We ran r2SCAN meta-GGA on BaGaAl₃ in I4mm and found that its imaginary part of the dielectric constant due to interband transitions at 3 eV is 18 and its imaginary part of the dielectric constant due to interband transitions at 5 eV is 4.4.